Calculated properties

[HSEsol] AuSn4Sb3 (space group Pmn21): density of states within about 0.4 eV of the Fermi level = 0.099 states/eV per atom